Task: estimate the WC result for Rb4MoS4 (P-43m) (remark: doubtful: it includes the strain energy of another functional's geometry).
Answer: formation enthalpy -1.00 eV/atom

Q: What does RPA@r2SCAN give for Li6AsSb (P-6m2) (remark: doubtful: it includes the strain energy of another functional's geometry)?
A: The formation enthalpy is -0.77 eV/atom.

Task: estimate the HSE06 result for LaPtSnSi (Cmcm).
Answer: formation enthalpy -1.11 eV/atom

Q: What does PBEsol give for ScAuNiGa (P63mc)?
A: The formation enthalpy is -0.65 eV/atom.

Task: estimate the BLYP result for Sn2AuPt9 (P4/mmm, no. 123) (remark: doubtful: it includes the strain energy of another functional's geometry).
Answer: formation enthalpy -0.02 eV/atom

Q: What does PBEsol give for La3GeN (Pm-3m, no. 221)?
A: The formation enthalpy is -0.97 eV/atom.

Task: estimate the LDA result for ordered In0.5Ga0.5N (P3m1, no. 156).
Answer: formation enthalpy -0.39 eV/atom

Q: What does r²SCAN give for Sc2NbSbO8 (Cmmm)?
A: The formation enthalpy is -2.96 eV/atom.

Task: estimate the PET-OMat-S (machine-learned potential) result for Ni2Se3 (R-3, no. 148).
Answer: formation enthalpy -0.28 eV/atom

Q: What does r²SCAN give for NbW3Si8 (Cmmm, no. 65)?
A: The formation enthalpy is -0.34 eV/atom.

Task: estimate the PBEsol result for ordered TiTa0.5Nb0.5CoAl5 (I4/mmm, no. 139).
Answer: formation enthalpy -0.26 eV/atom

Task: estimate the MACE-MPA-0 (machine-learned potential) result for LiPt2Mn (Fm-3m, no. 225) (remark: not the ground state).
Answer: formation enthalpy -0.51 eV/atom

Task: estimate the r²SCAN result for Hf4Ba5Se13 (I4/mmm, no. 139).
Answer: formation enthalpy -1.92 eV/atom

Q: What does HSE06 give for Cs2MgZnAg2S4 (C222)?
A: The formation enthalpy is -1.00 eV/atom.

Q: What does TPSS give for NbHfCS (P-3m1, no. 164) (remark: doubtful: it includes the strain energy of another functional's geometry)?
A: The formation enthalpy is -1.20 eV/atom.

Task: estimate the PET-OMAD-S (machine-learned potential) result for AlCu3CdMg (P63mc, no. 186).
Answer: formation enthalpy -0.19 eV/atom

Task: estimate the MACE-MPA-0 (machine-learned potential) result for NiCu2Fe5 (R-3m, no. 166).
Answer: formation enthalpy 0.15 eV/atom

Task: estimate the r²SCAN result for CuRu4Nb3 (I4/mmm, no. 139) (remark: doubtful: it includes the strain energy of another functional's geometry).
Answer: formation enthalpy -0.28 eV/atom

Task: estimate the MS0 result for RhCdBr6 (R-3, no. 148) (remark: doubtful: it includes the strain energy of another functional's geometry).
Answer: formation enthalpy -0.53 eV/atom

Task: estimate the PBEsol result for SrWF6 (C2/m).
Answer: formation enthalpy -2.83 eV/atom

Task: estimate the r²SCAN result for CdPt6Sc (P4/mmm, no. 123).
Answer: formation enthalpy -0.70 eV/atom

Q: What does MS1 give for Hf3C2 (P4/mbm, no. 127)?
A: The formation enthalpy is -0.30 eV/atom.

Task: estimate the PBEsol result for Zn2BaRb2S4 (P1, no. 1).
Answer: formation enthalpy -1.21 eV/atom

Task: estimate the PET-OMat-S (machine-learned potential) result for FeCaSrN2 (C2/m, no. 12) (remark: not the ground state).
Answer: formation enthalpy -0.70 eV/atom